Simulation summary

When Ta<sub>2</sub>Ti<sub>3</sub>WRu<sub>6</sub> in Immm, orthorhombic is calculated with r2SCAN-L (remark: doubtful: it includes the strain energy of another functional's geometry), the mixing enthalpy with respect to Immm Ta<sub>5</sub>WRu<sub>6</sub> and Immm Ti<sub>5</sub>WRu<sub>6</sub> is 37.75 meV per atom.